At the DFT-r2SCAN level, Ca2IrAl3 in #194 shows a resistivity rise at 300 K of 0.38 % per K, a resistivity at 77 K of 5.2 μΩ cm, a resistivity of 8nm wire along best of three axes at 300 K of 64 μΩ cm, a current weighted mean free path at 300 K of 5.2 nm, a Drude lifetime at 300 K of 11 fs and an electronic thermal conductivity by Wiedemann Franz at 300 K of 18 W/(m K).
According to DFT-r2SCAN, CuInSn in #216 has a resistivity rise at 300 K of 0.35 % per K, a resistivity at 77 K of 1.6 μΩ cm, a resistivity of 8nm wire along best of three axes at 300 K of 17 μΩ cm, a current weighted mean free path at 300 K of 14 nm, a Drude lifetime at 300 K of 10 fs and an electronic thermal conductivity by Wiedemann Franz at 300 K of 92 W/(m K).
At the PBEsol with spin–orbit coupling level, TaW3 in #71 shows a resistivity rise at 300 K of 0.37 % per K, a resistivity at 77 K of 0.61 μΩ cm, a resistivity of 8nm wire along best of three axes at 300 K of 18 μΩ cm, a current weighted mean free path at 300 K of 26 nm, a Drude lifetime at 300 K of 26 fs and an electronic thermal conductivity by Wiedemann Franz at 300 K of 160 W/(m K).
At the DFT-r2SCAN level, SrRh4As2 in #136 shows a resistivity rise at 300 K of 0.36 % per K, a resistivity at 77 K of 4.1 μΩ cm, a resistivity of 8nm wire along best of three axes at 300 K of 19 μΩ cm, a current weighted mean free path at 300 K of 6.0 nm, a Drude lifetime at 300 K of 13 fs and an electronic thermal conductivity by Wiedemann Franz at 300 K of 29 W/(m K).
According to PBEsol with spin–orbit coupling, TiIrPtZn in #119 has a resistivity rise at 300 K of 0.36 % per K, a resistivity at 77 K of 1.6 μΩ cm, a resistivity of 8nm wire along best of three axes at 300 K of 6.1 μΩ cm, a current weighted mean free path at 300 K of 12 nm, a Drude lifetime at 300 K of 19 fs and an electronic thermal conductivity by Wiedemann Franz at 300 K of 72 W/(m K).
According to DFT-r2SCAN, HfZr2N3 in #164 has a resistivity rise at 300 K of 0.42 % per K, a resistivity at 77 K of 1.8 μΩ cm, a resistivity of 8nm wire along best of three axes at 300 K of 25 μΩ cm, a current weighted mean free path at 300 K of 4.6 nm, a Drude lifetime at 300 K of 4.3 fs and an electronic thermal conductivity by Wiedemann Franz at 300 K of 43 W/(m K).
At the DFT-r2SCAN level, La5Ru3Al2 in I213 shows a resistivity rise at 300 K of 0.34 % per K, a resistivity at 77 K of 42 μΩ cm, a resistivity of 8nm wire along best of three axes at 300 K of 230 μΩ cm, a current weighted mean free path at 300 K of 1.7 nm, a Drude lifetime at 300 K of 5.6 fs and an electronic thermal conductivity by Wiedemann Franz at 300 K of 3.7 W/(m K).
At the DFT-r2SCAN level, BaAl2 in Fd-3m shows a resistivity rise at 300 K of 0.36 % per K, a resistivity at 77 K of 5.4 μΩ cm, a resistivity of 8nm wire along best of three axes at 300 K of 50 μΩ cm, a current weighted mean free path at 300 K of 5.2 nm, a Drude lifetime at 300 K of 6.3 fs and an electronic thermal conductivity by Wiedemann Franz at 300 K of 23 W/(m K).
At the DFT-r2SCAN level, AlB2-type vanadium diboride in #191 shows a resistivity rise at 300 K of 0.49 % per K, a resistivity at 77 K of 0.31 μΩ cm, a resistivity of 8nm wire along best of three axes at 300 K of 14 μΩ cm, a current weighted mean free path at 300 K of 9.6 nm, a Drude lifetime at 300 K of 16 fs and an electronic thermal conductivity by Wiedemann Franz at 300 K of 91 W/(m K).
At the DFT-r2SCAN level, NdAg2Si2 in #139 shows a resistivity rise at 300 K of 0.37 % per K, a resistivity at 77 K of 1.9 μΩ cm, a resistivity of 8nm wire along best of three axes at 300 K of 38 μΩ cm, a current weighted mean free path at 300 K of 17 nm, a Drude lifetime at 300 K of 19 fs and an electronic thermal conductivity by Wiedemann Franz at 300 K of 57 W/(m K).
According to DFT-r2SCAN, Sc4ZnAl3 in #166 has a resistivity rise at 300 K of 0.38 % per K, a resistivity at 77 K of 2.3 μΩ cm, a resistivity of 8nm wire along best of three axes at 300 K of 40 μΩ cm, a current weighted mean free path at 300 K of 11 nm, a Drude lifetime at 300 K of 22 fs and an electronic thermal conductivity by Wiedemann Franz at 300 K of 40 W/(m K).
At the DFT-r2SCAN level, V2WMo2 in R-3m shows a resistivity rise at 300 K of 0.39 % per K, a resistivity at 77 K of 0.73 μΩ cm, a resistivity of 8nm wire along best of three axes at 300 K of 17 μΩ cm, a current weighted mean free path at 300 K of 13 nm, a Drude lifetime at 300 K of 18 fs and an electronic thermal conductivity by Wiedemann Franz at 300 K of 100 W/(m K).